DFT results

GaN, defect pair of boron on the gallium site and calcium on the gallium site, defect charge of -1 by DFT-r2SCAN (remark: such values missed their lab check) → N 1s binding energy shift relative to defect-free bulk in the initial-state approximation (single atom 1.1 Å from the defect centre) -0.99 eV, N 1s binding energy shift relative to defect-free bulk in the initial-state approximation (single atom 2.2 Å from the defect centre) -1.16 eV, initial-state E_B(defective) − E_B(pristine) for N 1s, averaged over 2 atoms 2.7 Å from the defect center 0.06 eV, initial-state E_B(defective) − E_B(pristine) for N 1s, averaged over 2 atoms 3.0 Å from the defect center -1.50 eV, N 1s binding energy shift relative to defect-free bulk in the initial-state approximation (single atom 3.6 Å from the defect centre) -1.17 eV
h-BN (P63/mmc), defect pair of carbon on the boron site and magnesium on the boron site, at the experimental lattice parameters, charge state 0 by DFT-r2SCAN (remark: such values missed their lab check) → N 1s binding energy shift relative to defect-free bulk in the initial-state approximation (single atom 1.0 Å from the defect centre) -0.36 eV, N 1s binding energy shift relative to defect-free bulk in the initial-state approximation (single atom 1.9 Å from the defect centre) -2.37 eV, N 1s binding energy shift relative to defect-free bulk in the initial-state approximation (single atom 2.2 Å from the defect centre) 1.24 eV, N 1s binding energy shift relative to defect-free bulk in the initial-state approximation (single atom 2.4 Å from the defect centre) -2.55 eV, N 1s binding energy shift relative to defect-free bulk in the initial-state approximation (single atom 3.0 Å from the defect centre) 1.37 eV, N 1s binding energy shift relative to defect-free bulk in the initial-state approximation (single atom 3.1 Å from the defect centre) 1.06 eV
beta-Si3N4 (P63/m), Au on Si's site, charge -3 by DFT-r2SCAN (remark: such values missed their lab check) → N 1s binding energy shift relative to defect-free bulk in the initial-state approximation (single atom 2.0 Å from the defect centre) -2.53 eV, N 1s binding energy shift relative to defect-free bulk in the initial-state approximation (single atom 2.1 Å from the defect centre) -2.32 eV, N 1s binding energy shift relative to defect-free bulk in the initial-state approximation (single atom 2.3 Å from the defect centre) -3.13 eV, N 1s binding energy shift relative to defect-free bulk in the initial-state approximation (single atom 2.5 Å from the defect centre) -3.43 eV, initial-state N 1s ΔBE referenced to the defect-free host (1 atom, distance to defect center 3.0 Å, algebraic minimum over 2 nonequivalent sites at that distance) -1.50 eV, N 1s BE shift vs. defect-free bulk in the initial-state approximation (single atom 3.0 Å from the defect centre, higher-valued of 2 environments at this distance) -1.34 eV
AlN, defect pair of yttrium on the aluminum site and interstitial hydrogen, defect charge of +1 by DFT-r2SCAN (remark: such values missed their lab check) → N 1s binding energy shift relative to defect-free bulk in the initial-state approximation (single atom 0.6 Å from the defect centre) 1.80 eV, N 1s binding energy shift relative to defect-free bulk in the initial-state approximation (single atom 2.9 Å from the defect centre) 1.04 eV, initial-state N 1s ΔBE referenced to the defect-free host (1 atom, distance to defect center 3.1 Å, algebraic minimum over 2 nonequivalent sites at that distance) 0.22 eV, initial-state ΔE_B(N 1s) w.r.t. perfect crystal (avg. of 3 atoms at r = 3.1 Å from defect center, higher-valued of 2 site types at this r) 0.70 eV, average initial-state N 1s core-level shift (CLS, binding-energy scale) from pristine bulk for 2 atoms in the shell 3.2 Å from the defect center, lower in value of the shell's 2 environments 0.08 eV, initial-state ΔE_B(N 1s) w.r.t. perfect crystal (avg. of 2 atoms at r = 3.2 Å from defect center, higher-valued of 2 site types at this r) 0.49 eV